Simulation summary

PBEsol run on HfNb2TaC4 in R3m finished: formation energy = -0.76 eV/atom